Calculated properties

gillardite (Cu₃NiO₆H₆Cl₂) / r²SCAN+U / one-dimensional r.m.s. amplitude of vibration of copper atoms at 0 K: 0.044 Å / one-dimensional r.m.s. amplitude of vibration of nickel atoms at 0 K: 0.042 Å / one-dimensional r.m.s. amplitude of vibration of oxygen atoms at 0 K: 0.057 Å / one-dimensional r.m.s. amplitude of vibration of hydrogen atoms at 0 K: 0.130 Å / one-dimensional r.m.s. amplitude of vibration of chlorine atoms at 0 K: 0.059 Å